Simulation summary

The (10-13) surface of ErPt2Ga (P63/mmc) (another cut) was studied in r²SCAN, where its surface energy σ equals 1.40 J/m^2. Within r²SCAN, CoNi3Si4 (R3) is found to have a shear modulus of 87 GPa and a Young modulus of 229 GPa. LaPt$_{4}$ (P6/mmm) was studied in r²SCAN, where its net magnetic moment μ equals 0.00 μB per atom. Within r²SCAN, W2Si (I4/mcm) (slab: large) is found to have a H$_{2}$O adsorption energy using the regularized-restored SCAN (r²SCAN) functional of -1.05 eV, a NH$_{3}$ adsorption energy using the regularized-restored SCAN (r²SCAN) functional of -1.56 eV and an adsorption energy of H$_{2}$O relative to that of NH$_{3}$ at the r²SCAN level of 0.51 eV. Within r²SCAN, a (112) slab of Ruddlesden–Popper BaLa$_{2}$In$_{2}$O$_{7}$ is found to have a surface energy σ of 1.20 J/m^2. Sc$_{2}$SbSe (Fd$\bar{3}$m) was studied in r²SCAN, where its incompressibility equals 77 GPa. columbite-type NiV2O6 (Pbcn) was studied in r²SCAN+U+rVV10, where its calculated density equals 4.86 g/cm³ and its energy above the convex hull of competing phases equals -15 meV per atom. Na$_{2}$ThOs$_{4}$Si$_{2}$P$_{2}$ (I4/mmm) was studied in r²SCAN, where its incompressibility equals 113 GPa.